Simulation summary

Formula & Case & Method & Remark & Classical barrier to hole trapping by the defect in charge state +3, from configuration-coordinate curves [eV] \\
\hline
monoclinic HfO$_{2}$ & carbon in an interstitial position (C$_{\mathrm{i}}$), spin-polarized, total moment 0 μB at charge state +4 and 1 μB at charge state +3, not the lowest-energy structure but a metastable one at charge state +3 & HSE06 & one charge is never the lowest (negative U); the host also self-traps holes; such barriers missed their lab check, and real ones can be far lower & 2.20 \\